- m-HfO2, Co interstitial (Co_i), charge 0, spin 1/2, about C1 symmetry, nucleus: Hf with 7 O at 2.04 to 2.25 Å, 4.88 Å from the atom with the most spin: HSE06 (remark: hardly checked against measurements for such a metal; the orbital term is left out, and may be large; the isotropic part lacks core polarization) ¹⁷⁷Hf A-tensor eigenvalue of smallest magnitude -15.3 MHz, ¹⁷⁷Hf HFC principal value A_ii (second largest in magnitude) -16.2 MHz, ¹⁷⁷Hf HFC principal value A_ii (greatest in magnitude) -17.4 MHz